{"compound": "NaZnP", "space_group": "P2₁3, No. 198", "method": "r2SCAN+rVV10", "lowest zone-center optical phonon frequency [1/cm]": 78, "highest optical phonon frequency for q → 0 including the nonanalytic term [1/cm]": 353, "mean infrared-active phonon frequency [1/cm]": 176}
{"compound": "MgGe₂As₂Se₂", "space_group": "P3̄m1, No. 164", "method": "r2SCAN+rVV10", "crystal density [g/cc]": 4.75, "E_hull (compound itself excluded from the hull) [meV/atom]": 43, "cohesive energy [eV/atom]": 3.55}
{"compound": "LaNiGe3", "space_group": "I4mm", "method": "r²SCAN", "bulk resistivity at room temperature [micro-ohm cm]": 14.8}
{"compound": "CaBeAs₂", "space_group": "I4/mmm, No. 139", "method": "r2SCAN, from the optical spectrum", "intraband plasma energy ħω_p [eV]": 4.36}
{"compound": "Y₂Zn₆Ge₃", "space_group": "P6̄2m, No. 189", "method": "r2SCAN+rVV10", "current spin polarisation (positive for majority spin) [%]": 0.0, "√⟨v_F²⟩ [10⁵ m/s]": 4.69, "ħω_p (minimum over directions) [eV]": 2.05, "resistivity × mean free path (ρλ) [10⁻¹⁶ Ω m²]": 48.4, "best-axis resistivity scaling figure of merit ρ_0 × λ [10⁻¹⁶ Ω m²]": 37.4, "resistivity times electron mean free path along the axis where the product is largest [10⁻¹⁶ Ω m²]": 56.7}
{"compound": "gallium monoselenide (GaSe)", "space_group": "P3m1, No. 156", "experimental value": "GaSe (hexagonal): density = 5.03 g/cm³ (300 K)", "method": "r2SCAN+D4", "crystal density [g/cc]": 5.00, "E_hull (compound itself excluded from the hull) [meV/atom]": -90}
{"compound": "CaPd₂Sn", "space_group": "Fm3̄m, No. 225", "method": "PBEsol", "average volume per atom [Å³ per atom]": 18.5}
{"compound": "LuYC₂Br₂", "space_group": "Cm, No. 8", "method": "r2SCAN+rVV10", "crystal density [g/cc]": 5.98, "E_hull (compound itself excluded from the hull) [meV/atom]": 34, "cohesive energy [eV/atom]": 5.82, "total DOS at the Fermi energy [per eV per atom]": 0.23}
{"compound": "Na₂NiF₆", "space_group": "P321, No. 150", "method": "r²SCAN", "static relative permittivity": 6.0}
{"compound": "Zr₂Se", "space_group": "P6₃/mmc, No. 194", "method": "r2SCAN+D4", "−ε_1/ε_2 at 633 nm": 0.00, "optical reflectance for 633 nm light [%]": 49, "solar absorptivity of a planar surface [%]": 52}
{"compound": "CaLuPd₂", "space_group": "Fm3̄m, No. 225", "method": "r²SCAN", "⟨σ_abs⟩/V over the 700–1350 nm band for a small sphere in H₂O [μm² per μm³]": 3.8, "⟨σ_abs⟩/V over the 400–700 nm band for a small sphere in H₂O [μm² per μm³]": 39.5}
{"compound": "RaH₂", "space_group": "P4/nmm, No. 129", "method": "r²SCAN", "heat of formation [eV/atom]": -0.51}